Simulation summary

Calculations on a surface Mo atom (bonded to H and 10 Mo; level with the adsorbate-free surface's top heavy atom; one of 2 alike) beside the adsorbed product of the step SiH3(NiPr2) → SiH3* + NiPr2* on Mo(110) (clean surface) (adsorbed at an areal density of 0.89/nm²) with r²SCAN+rVV10 (remark: the product may have lower forms) yield a Mo–H bond length of 2.08 Å, a minimum Mo–Mo bond length of 2.61 Å and a longest Mo–Mo bond length of 3.13 Å.